Calculated properties

Crystal  Space group  experiment  Method  Remark  Formation energy [eV per atom]
CuGaI₄  P2/m  -  MACE-MPA-0+D3(BJ) (machine-learned potential)  -  -0.58
HfCoNiSi₂  Cccm  -  MACE-MPA-0 (machine-learned potential)  -  -0.76
rocksalt SiC  -  SiC (β, cubic, F-43m): formation enthalpy = -65.3 kJ/mol, or -0.338 eV/atom (298 K)  DFT (LDA)  doubtful: it includes the strain energy of another functional's geometry  0.43
AgScO₂  P4/mmm  -  MACE-MPA-0 (machine-learned potential)  doubtful: it includes the strain energy of another functional's geometry  -1.74
VRuSi  F-43m  -  DFT-PBEsol  -  -0.24
Al₃PAs₂  P3m1  -  DFT (r2SCAN)  doubtful: it includes the strain energy of another functional's geometry  -0.67
Sr₂CoMnO₅  Ima2  -  PBE+U  -  -2.40
K₂NbBiO₆  Fm3̄m  -  DFT (r2SCAN)  doubtful: it includes the strain energy of another functional's geometry  -1.97
ScCuOS  Pmm2  -  DFT-PBE  -  -1.66
c-Na₃SbS₄  -  -  revTPSS  -  -0.84
Mn₂PI  R3̄m  -  DFT-PBEsol  not the ground state  -0.16
LiCr₄Ni₃O₁₂  Im3̄  -  PBE+U  -  -1.68
B₄PAsSb₂  P3m1  -  DFT-PBE  -  0.19
HfPtSi  F4̄3m  -  DFT-PBEsol  -  -1.03
LaCo₂GeSi  I4mm  -  SCAN  doubtful: it includes the strain energy of another functional's geometry  -0.63
HfMoCN  R3m  -  BLYP  -  -0.76
Cd₆ZnSTe₆  Cm  -  DFT-PBEsol  -  -0.40
ordered Sn₀.₅Ge₀.₅Se₀.₅Te₀.₅  Amm2  -  DFT-PBE  -  -0.24
hexagonal GeSb2Te4  R-3m  formation enthalpy = -79.14 kJ/mol (layered tetradymite-like, 298 K, silver-saturated, extrapolated from 455-505 K, EMF of galvanic cells)  LAK  doubtful: it includes the strain energy of another functional's geometry  0.14
Hf₃Ti₄N₇  Immm  -  PET-OMat-S (machine-learned potential)  -  -1.78
GeBiSbTe₄  P2  -  DFT (r2SCAN)  doubtful: it includes the strain energy of another functional's geometry  -0.05
Mg₄HfSiO₈  F4̄3m  -  DFT (r2SCAN)  -  -3.11
MgCdHgSe₃  P3m1  -  DFT-PBEsol  -  -0.65
CdVO₃  Cmmm  -  DFT (LDA)  -  -1.69